- Tb3Cu3Sb4 [I-43d], C on Sb's site: r2SCAN with HSE06 band edges (remark: 4f levels left out) charge-state transition level (−1/0) referenced to the VBM 0.35 eV, charge-state transition level (−1/0) under the CBM 0.23 eV